Cs$_{3}$PaTe$_{8}$ (space group I$\bar{4}$2m) by r2SCAN+rVV10 → distance between nearest tellurium atoms 2.76 Å, first-neighbor distance r(Pa–Te) 3.05 Å, first-neighbor distance r(Cs–Te) 3.69 Å
MnPd$_{3}$Cu$_{4}$ (space group Immm) by r2SCAN → distance between nearest copper atoms 2.53 Å, first-neighbor distance r(Pd–Cu) 2.56 Å, first-neighbor distance r(Mn–Pd) 2.66 Å